Calculated properties

## a-InGaZnO4 (cooling rate 3 K/ps), In atom (bonded to 5 O; to 6 O without the defect; 3.98 Å from the defect) at an O vacancy holding one H (charge +1; as H on metal; the missing O was bonded to 2 Ga and 1 Zn; nearest metals Ga at 1.8 Å, Ga at 2.0 Å, Zn at 2.7 Å, Zn at 2.9 Å and Zn at 3.2 Å)
HSE06 on r²SCAN geometries results
remark: such values missed their lab check, which had only other elements; a learned potential made the glass
indium-115 quadrupolar coupling C_Q: -437 MHz

## glassy In2O3, In atom (bonded to 5 O; 2.58 Å from the defect) at interstitial H (charge -1; as H on metal; nearest metals In at 1.9 Å, In at 1.9 Å, In at 2.6 Å, In at 2.6 Å and In at 3.8 Å)
r2SCAN results
remark: such values missed their lab check, which had only other elements; a learned potential made the glass; usually not the lowest form at this charge
indium-115 quadrupolar coupling C_Q: 194 MHz
EFG asymmetry parameter η: 0.10

## amorphous indium gallium zinc oxide with an atomic ratio of In:Ga:Zn = 1:2:1, In atom (bonded to 6 O; 3.00 Å from the defect) at interstitial H (charge +1; as a hydroxyl; nearest metals Ga at 2.4 Å, In at 2.6 Å, In at 2.7 Å, In at 2.9 Å and In at 3.0 Å)
r2SCAN results
remark: such values missed their lab check, which had only other elements; a learned potential made the glass
indium-115 quadrupolar coupling C_Q: -279 MHz
EFG asymmetry parameter η: 0.57

## amorphous indium gallium zinc oxide with an atomic ratio of In:Ga:Zn = 10:1:1, In atom (bonded to 5 O and 1 H; to 5 O without the defect; 1.97 Å from the defect) at interstitial H (charge -1; as H on metal; nearest metals Zn at 1.8 Å, In at 2.0 Å, In at 2.1 Å, Zn at 3.2 Å and In at 3.3 Å)
r2SCAN results
remark: such values missed their lab check, which had only other elements; a learned potential made the glass; usually not the lowest form at this charge
indium-115 quadrupolar coupling C_Q: 225 MHz
EFG asymmetry parameter η: 0.20

## amorphous indium gallium zinc oxide with an atomic ratio of In:Ga:Zn = 5:1:6, In atom (bonded to 6 O at 2.09 to 2.32 Å), defect-free, quenched sample 4
HSE06 on r²SCAN geometries results
remark: such values missed their lab check, which had only other elements; a learned potential made the glass; the sign means little, as η is near 1
indium-115 quadrupolar coupling C_Q: -97 MHz

## amorphous indium gallium zinc oxide with an atomic ratio of In:Ga:Zn = 4:1:1, In atom (bonded to 5 O; to 6 O without the defect; 2.33 Å from the defect) at an O vacancy (charge +2; the missing O was bonded to 3 In and 1 Ga; nearest metals In at 2.2 Å, In at 2.3 Å, In at 2.4 Å, Ga at 2.4 Å and In at 3.1 Å)
r2SCAN results
remark: such values missed their lab check, which had only other elements; a learned potential made the glass; the sign means little, as η is near 1
indium-115 quadrupolar coupling C_Q: -119 MHz
EFG asymmetry parameter η: 1

## amorphous indium gallium zinc oxide with an atomic ratio of In:Ga:Zn = 3:1:2, In atom (bonded to 4 O; to 6 O without the defect; 2.50 Å from the defect) at interstitial H (charge +1; as a hydroxyl; nearest metals In at 2.5 Å, Zn at 2.5 Å, Zn at 2.5 Å, Ga at 2.7 Å and Ga at 3.0 Å)
LAK on r²SCAN geometries results
remark: such values missed their lab check, which had only other elements; a learned potential made the glass
indium-115 quadrupolar coupling C_Q: 122 MHz

## amorphous indium gallium zinc oxide with an atomic ratio of In:Ga:Zn = 3:1:1, In atom (with a share of the trapped electrons; neighbours O at 2.10, 2.16, 2.27 and 2.47 Å; nearest metal Zn at 2.61 Å; 3.24 Å from the defect) at interstitial H (charge -1; as a hydroxyl; nearest metals In at 2.7 Å, In at 2.8 Å, In at 2.9 Å, In at 3.0 Å and Zn at 3.1 Å)
LAK on r²SCAN geometries results
remark: such values missed their lab check, which had only other elements; a learned potential made the glass; metals trap two of the electrons, and in HSE06 such forms are almost never as stable as charge +1; includes a lasting rearrangement of the glass
indium-115 quadrupolar coupling C_Q: -414 MHz
EFG asymmetry parameter η: 0.15

## amorphous InZnO_x (In/Zn = 1/1), In atom (with a share of the trapped electrons; neighbours O at 2.14, 2.17, 2.28, 2.28 and 2.43 Å; nearest metal Zn at 2.78 Å; 1.8 Å from the defect) at an O vacancy (charge 0; the missing O was bonded to 2 In and 1 Zn; nearest metals In at 1.7 Å, Zn at 1.7 Å, In at 1.8 Å, Zn at 3.4 Å and Zn at 3.5 Å)
r2SCAN results
remark: such values missed their lab check, which had only other elements; a learned potential made the glass
indium-115 quadrupolar coupling C_Q: 216 MHz
EFG asymmetry parameter η: 0.63

## amorphous indium gallium zinc oxide with an atomic ratio of In:Ga:Zn = 2:2:1, In atom (bonded to 6 O at 2.09 to 2.27 Å), defect-free, quenched sample 5
HSE06 on r²SCAN geometries results
remark: such values missed their lab check, which had only other elements; a learned potential made the glass
indium-115 quadrupolar coupling C_Q: 166 MHz

## amorphous InZnO_x (In/Zn = 5/1), In atom (bonded to 5 O; 2.74 Å from the defect) at an O vacancy (charge +2; the missing O was bonded to 3 In; nearest metals In at 2.0 Å, In at 2.3 Å, In at 2.7 Å, In at 3.2 Å and In at 3.3 Å)
r2SCAN results
remark: such values missed their lab check, which had only other elements; a learned potential made the glass
indium-115 quadrupolar coupling C_Q: 362 MHz
EFG asymmetry parameter η: 0.87

## amorphous indium gallium zinc oxide with an atomic ratio of In:Ga:Zn = 2:1:1, In atom (bonded to 6 O; 3.72 Å from the defect) at an O vacancy holding one H (charge -1; as H on metal; the missing O was bonded to 2 In and 1 Ga; nearest metals Ga at 1.5 Å, In at 1.7 Å, In at 2.3 Å, Ga at 3.8 Å and In at 3.9 Å)
HSE06 on r²SCAN geometries results
remark: such values missed their lab check, which had only other elements; a learned potential made the glass; metals trap two of the electrons, and in HSE06 such forms are almost never as stable as charge +1
indium-115 quadrupolar coupling C_Q: 247 MHz